{"formula": "ScSiGe", "sg": "Cmcm", "xc": "DFT (r2SCAN)", "formation energy [eV per atom]": -0.43}
{"formula": "BaIrRhO6", "sg": "P-31m", "xc": "DFT (LDA)", "remark": "doubtful: it includes the strain energy of another functional's geometry", "formation energy [eV per atom]": -1.69}
{"formula": "WAs2", "sg": "Pa-3", "xc": "DFT-PBEsol", "density of states within about 0.4 eV of the Fermi level [states/eV per atom]": 1.274, "energy relative to the C2/m structure [meV/atom]": 698.8}
{"formula": "Mn5CuGe2", "sg": "Amm2", "xc": "DFT (r2SCAN)", "volume [Å³ per atom]": 14.2}
{"formula": "CrFe3Te4", "sg": "P-43m", "xc": "DFT-PBEsol", "magnetic moment [μB per atom]": 0.93}
{"formula": "Be3Zn3S4Te2", "sg": "P3m1", "xc": "DFT-PBEsol", "calculated smallest direct gap [eV]": 1.356}
{"formula": "LiSmSe2", "sg": "R-3m", "xc": "DFT (r2SCAN)", "volume [Å³ per atom]": 24.3}
{"formula": "Na2PdBr6", "sg": "R-3", "case": "on the lattice of Na2PdCl6", "xc": "rev-vdW-DF2", "elastic constant C33 [GPa]": 61.71, "elastic constant C44 [GPa]": 22.56, "Poisson's ratio (Hill average)": 0.378}
{"formula": "Pb2SnSiSb4", "sg": "I-4", "xc": "DFT-PBEsol", "formation energy [eV per atom]": 0.13}
{"formula": "PdAu3Sb6", "sg": "P3m1", "xc": "DFT (r2SCAN)", "formation energy [eV per atom]": -0.01}
{"formula": "RbCdCO3F", "sg": "P-6m2", "xc": "DFT (r2SCAN)", "formation energy [eV per atom]": -1.90}
{"formula": "Co4ZnGa3", "sg": "R-3m", "xc": "PET-OMat-S (machine-learned potential)", "volume [Å³ per atom]": 11.9}
{"formula": "La2MnCo3P4", "sg": "P-4m2", "xc": "HISS", "calculated band gap [eV]": 0.00}
{"formula": "LuCr2Ga2", "sg": "I4/mmm", "xc": "DFT-PBEsol", "volume [Å³ per atom]": 16.1}
{"formula": "SrGeS2O8", "sg": "R-3m", "xc": "MACE-MPA-0 (machine-learned potential)", "lowest optical phonon at the zone centre (negative if imaginary) [cm⁻¹]": -76.11}
{"formula": "Na3Mn2AsO6", "sg": "C2/m", "xc": "DFT-PBEsol", "formation energy [eV per atom]": -1.54}